* gas-phase ion-pair formation e⁻ + SeHMe → SeMe⁺ + H⁻ + e⁻: B2GP-PLYP-D3(BJ)//ωB97X-D3(BJ) (remark: not checked against measurements) thermochemical threshold Eth(0 K) 11.38 eV
* Si(OH)3⁺ + OH + 2e⁻ channel in electron ionization of gas-phase Si(OH)4: PBE0-D3(BJ)//ωB97X-D3(BJ) (remark: not checked against measurements) thermochemical threshold Eth(0 K) 12.43 eV
* the gas-phase dissociative ionization e⁻ + HfCp2(OH)2 → HfCp2(OH)⁺ + OH + 2 e⁻: ωB97M-V//ωB97X-D3(BJ) (remark: not checked against measurements) thermochemical threshold Eth(0 K) 10.31 eV
* the gas-phase dissociative ionization e⁻ + MgH(OiPr) → Mg(OiPr) + H⁺ + 2 e⁻: ωB97M-V//ωB97X-D3(BJ) (remark: not checked against measurements) thermochemical threshold Eth(0 K) 16.53 eV
* gas-phase dissociative ionization e⁻ + GeCl2(NCMe) → GeCl(NCMe) + Cl⁺ + 2 e⁻, NCMe: acetonitrile: PBE0-D3(BJ)//ωB97X-D3(BJ) (remark: not checked against measurements) thermochemical threshold Eth(0 K) 16.94 eV
* the gas-phase dissociative electron attachment e⁻ + FeO(OH) → FeO⁻ + OH: ωB97M-V//ωB97X-D3(BJ) (remark: not checked against measurements; unsure, as CCSD(T) disagrees; a ground state's spin is unsure; spin-contaminated) thermochemical threshold Eth(0 K) 2.19 eV
* gas-phase dissociative ionization e⁻ + NEtMe2 → NEtMe⁺ (rearranged) + CH3 + 2 e⁻, parent molecule: ethyldimethylamine: ωB97M-V//ωB97X-D3(BJ) thermochemical threshold Eth(0 K) 8.43 eV
* gas-phase dissociative electron attachment e⁻ + Se(OH)(OiPr) → Se(OiPr) + OH⁻: CCSD(T)//ωB97X-D3(BJ) (remark: not checked against measurements) thermochemical threshold Eth(0 K) 1.10 eV
* electron-induced ionization and fragmentation of an isolated ClNO2 molecule into a weakly bound ClNO⁺ complex and atomic oxygen (2 outgoing electrons): PBE0-D3(BJ)//ωB97X-D3(BJ) (remark: not checked against measurements) thermochemical threshold Eth(0 K) 13.90 eV
* gas-phase dissociative ionization e⁻ + GaH2(SMe) → GaH2⁺ + SMe + 2 e⁻: B2GP-PLYP-D3(BJ)//ωB97X-D3(BJ) (remark: not checked against measurements) thermochemical threshold Eth(0 K) 10.51 eV
* CFI⁺ + CF2 + 2e⁻ channel in electron ionization of gas-phase C2F3I, parent molecule: trifluoroiodoethylene: PBE0-D3(BJ)//ωB97X-D3(BJ) thermochemical threshold Eth(0 K) 13.16 eV
* gas-phase dissociative ionization e⁻ + CoMe → Co⁺ + CH3 + 2 e⁻: B2GP-PLYP-D3(BJ)//ωB97X-D3(BJ) (remark: not checked against measurements; the double hybrid and the other functionals disagree; spin-contaminated; an electronic state is unsure) thermochemical threshold Eth(0 K) 9.17 eV
* dissociative electron ionisation of an isolated Zr(O)H2 molecule giving neutral Zr(O)H, H⁺ and 2 outgoing electrons: PBE0-D3(BJ)//ωB97X-D3(BJ) (remark: not checked against measurements) thermochemical threshold Eth(0 K) 16.47 eV
* gas-phase dissociative electron attachment e⁻ + AlH2(NMe2) → AlH(NMe2) + H⁻: PBE0-D3(BJ)//ωB97X-D3(BJ) (remark: not checked against measurements) thermochemical threshold Eth(0 K) 2.85 eV
* the gas-phase dissociative electron attachment e⁻ + BFI2 → BI2⁻ + F: ωB97M-V//ωB97X-D3(BJ) (remark: not checked against measurements) thermochemical threshold Eth(0 K) 5.05 eV
* the gas-phase dissociative electron attachment e⁻ + MoCp(CO)(NO) → Mo(CO)(NO)⁻ + Cp: B2GP-PLYP-D3(BJ)//ωB97X-D3(BJ) (remark: not checked against measurements) thermochemical threshold Eth(0 K) 3.67 eV